[r²SCAN+rVV10] F-43m AlP(110)/P2/c Lu₂WO₆(100) interface, fit 2: work of separation per unit area = 1.49 J m⁻², smallest cross-interface atomic separation = 1.75 Å, dipole-induced potential shift at the interface = 1.29 eV
[r²SCAN+rVV10] C2/c Cu₆Sn₅(100)/Fm-3m Cu(100) interface, fit 3: work of separation per unit area = 2.48 J m⁻², smallest cross-interface atomic separation = 2.40 Å, contact potential difference (CPD) = -0.141 eV